Simulation summary

Compound, Case, Functional, Remark, Reaction energy (each species adsorbed separately) [eV]
CH₂CH₂CCCHCHC* + O* → CHCH₂CCCHCHC* + OH* on Ir(211), -, optB88-vdW//rev-vdW-DF2, not checked against measurements, 0.08
*AlClI₂ → *AlI₂ + *Cl on the Al/Sc-terminated Al₃Sc(111) facet, -, optB88-vdW//rev-vdW-DF2, this method puts whole depositions too far uphill, 0.02
dissociation of adsorbed SiClF₂ into SiClF* and F* on Si-terminated NiSi₂(111), -, rev-vdW-DF2, not checked against measurements, 0.26
NH₃(ads) → NH₂(ads) + H(ads) on Ru(101̄5) at a C₂H₅ precoverage of 5.9 nm⁻², supercell area of 1.35 nm², r²SCAN+rVV10//rev-vdW-DF2, not checked against measurements; the layer rearranges into a lower form than its reference; the layer has a lower arrangement that the search missed; the search may have missed a lower arrangement of the layer, -0.55